Simulation summary

Formula	Space group	Case	Theory	Remark	Result
Nb	Im-3m	Cd migration by the vacancy mechanism, on Nb's site, paired with a vacancy of Nb	RPBE on r²SCAN geometries	not checked against measurements	E$_m$ (3D) 0.65 eV; highest saddle-point energy for solute jumps, relative to the most stable solute–vacancy pair 0.57 eV; binding energy of the solute–vacancy pair (positive values mean binding) 0.23 eV
diffusion of the interstitial B along the Σ5 (310)[001] symmetric tilt grain boundary in fluorite NiSi2	-	-	RPBE	not checked against measurements; a path might leave an antisite behind	[1$\bar{3}$0] migration barrier 1.84 eV
niobium disilicide (NbSi$_2$)	P6$_2$22	Na$_\text{i}$ diffusion	r²SCAN	not checked against measurements	migration barrier E$_m$ (∥ [001]) 0.68 eV; E$_m$ (3D) 1.57 eV; solution energy at the highest saddle point, relative to bulk Na 6.66 eV
Ta2C	P-3m1	Zn migration by the interstitial mechanism	RPBE on r²SCAN geometries	not checked against measurements	migration barrier within the (001) plane 3.50 eV; upper limit on the migration energy for diffusion in all three dimensions 4.23 eV; solution energy at the highest saddle point, relative to bulk Zn 8.25 eV
diffusion of the interstitial F along the Σ9 (221)[1-10] symmetric tilt grain boundary in CsCl-type NiAl	-	-	RPBE	not checked against measurements	[1$\bar{1}$0] migration barrier 0.66 eV; [11$\bar{4}$] migration barrier 2.16 eV; excess migration barrier over bulk for the easiest direction 0.35 eV; migration barrier in the easiest direction minus the bulk's, plus the segregation energy -1.76 eV
niobium nitride (NbN)	P$\bar{6}$m2	Cd$_\text{i}$ diffusion	r²SCAN	not checked against measurements; a lower, disordered structure isn't counted	migration barrier within the (001) plane 2.09 eV; E$_m$ (3D) 2.71 eV; solution energy at the highest saddle point, relative to bulk Cd 16.05 eV; relative energy of the true interstitial configuration, referenced to the most stable configuration with the atom on a host site 1.00 eV; interstitial migration energy E$_m$ along a path that never takes a substitutional site 1.71 eV
cubic yttrium oxide	-	Au$_\text{i}$ diffusion, path: the lowest for long-range travel, charge -1	PBEsol	not checked against measurements	migration energy ΔE$_m$ 1.53 eV
CoSi2	Fm-3m	Rh migration by the vacancy mechanism, starting from Rh on Si's site and a vacancy of Si, whose lowest pair has Rh moved to Co's site	PBEsol on r²SCAN geometries	not checked against measurements; an upper bound; a lower path may be missing; activation energies built on it missed their lab check	E$_m$ (3D) 2.06 eV; highest saddle-point energy for solute jumps, relative to the most stable solute–vacancy pair 1.58 eV
Al$_3$Hf	I4/mmm	Hf self-interstitial, TiAl3 prototype, Pearson symbol tI8	PBEsol	the same calculation in r2SCAN missed its lab check on diffusion in compounds; its lowest form is Hf on Al's site plus Al interstitial; a lower path may exist	activation energy for migration within the ab plane 1.57 eV; Q⊥c (formation plus migration), stoichiometric crystal at 300 °C 3.62 eV; in-plane (basal) migration barrier E$_m$ (reference: lowest metastable intermediate on the path) 0.79 eV; migration barrier along c 2.65 eV; activation energy for diffusion along c (formation + migration), stoichiometric crystal at 300 °C 4.70 eV; E$_m$ (∥ c) from the lowest metastable minimum on the path 2.55 eV
diffusion of the interstitial H along the coincidence interface of Al3Sc(111) with two sheets of graphene	-	3:16 interface supercell, layers twisted by 30°, graphene lattice strained 1.8% and 1.8%	r²SCAN+rVV10	the same calculation in r2SCAN missed its lab check; an idealized interface	[10$\bar{1}$] migration barrier 0.95 eV; [$\bar{1}$2$\bar{1}$] migration barrier 0.95 eV; excess migration barrier over bulk for the easiest direction 0.79 eV; migration barrier in the easiest direction minus the bulk's, plus the segregation energy -0.44 eV
diffusion of the pair of substitutional Ti and a vacancy on Si sites along the (114)[1-10] symmetric tilt grain boundary in C11b WSi2	-	-	PBEsol	not checked against measurements	[1$\bar{1}$0] migration barrier 2.13 eV; [22$\bar{1}$] migration barrier 4.26 eV; excess migration barrier over bulk for the easiest direction 0.89 eV; migration barrier in the easiest direction minus the bulk's, plus the segregation energy -1.94 eV
diffusion of the F interstitial or interstitialcy along the Σ7 (21-30) twin boundary in WC-type TaN	-	-	PBEsol	not checked against measurements	[0001] migration barrier 1.62 eV; [4$\bar{5}$10] migration barrier 4.09 eV; excess migration barrier over bulk for the easiest direction -1.65 eV; migration barrier in the easiest direction minus the bulk's, plus the segregation energy -5.72 eV
copper dialuminide (CuAl$_2$)	I4/mcm	K diffusion via vacancies, Al-site substitutional–vacancy pair, vacancy also on the Al site	optB86b-vdW on r²SCAN geometries	not checked against measurements; activation energies built on it missed their lab check	migration barrier E$_m$ (∥ [001]) 1.88 eV; upper limit on the migration energy for diffusion in all three dimensions 1.88 eV; highest saddle-point energy for solute jumps, relative to the most stable solute–vacancy pair 1.74 eV
diffusion of the interstitial H along the Σ5 (001) twist grain boundary in diamond-cubic Si	-	charge +1	r²SCAN	not checked against measurements; no finite-size charge correction	[310] migration barrier 1.19 eV; [$\bar{1}$30] migration barrier 0.98 eV; excess migration barrier over bulk for the easiest direction 0.50 eV
zirconium disilicide (ZrSi$_2$)	Cmcm	Fe diffusion via vacancies, Zr-site substitution with a V_Zr partner, c < a < b setting	optB86b-vdW on r²SCAN geometries	not checked against measurements; activation energies built on it missed their lab check	migration barrier E$_m$ (∥ [100]) 3.45 eV; upper-bound migration barrier for diffusion in the (010) plane 3.56 eV; upper limit on the migration energy for diffusion in all three dimensions 5.01 eV; highest saddle-point energy for solute jumps, relative to the most stable solute–vacancy pair 2.42 eV
nickel monosilicide (NiSi)	Pnma	Os diffusion via vacancies, Ni sublattice, paired with V_Ni, lattice parameters b < a < c	RPBE on r²SCAN geometries	not checked against measurements; activation energies built on it missed their lab check	migration barrier E$_m$ (∥ [100]) 2.94 eV; upper limit on the migration energy for diffusion in all three dimensions 2.95 eV; highest saddle-point energy for solute jumps, relative to the most stable solute–vacancy pair 2.94 eV